Within DFT (PBEsol), CaLa₂C (#164) is found to have a calculated density of 4.57 g cm⁻³, an E_compound − E_competing phases of 29 meV atom⁻¹ and a total DOS at the Fermi energy of 0.91 per eV per atom.

La₅Ge₅Si₂ (#63) was studied in r2SCAN, for the best-conducting or the mean polarisation (remark: above a zero of ε1 at 0.92 eV that is too damped to count), where its E_pl of the lowest plasmon mode (best-conducting or average polarization) equals 13.49 eV.

K₃Ag₂ (#15) was studied in r2SCAN+rVV10, where its volume per atom equals 36.6 Å³ per atom.

the (021) Th₃Au surface (#63) was studied in r2SCAN+rVV10, where its WF equals 3.32 eV.

K3V3O8 (P-3m1) was studied in hybrid DFT (HSE06), where its theoretical minimum vertical gap between the valence and conduction bands equals 2.75 eV.

Within DFT (r2SCAN), BiMoO₄ (#33) is found to have a volume per atom of 13.5 Å³ per atom.

Within DFT (r2SCAN), ordered Ge₀.₅Si₀.₅S₂ (#82) is found to have a volume per atom of 23.3 Å³ per atom.

Rb2Zn2O3 (C2/m) was studied in hybrid DFT (HSE06), where its theoretical minimum vertical gap between the valence and conduction bands equals 3.07 eV.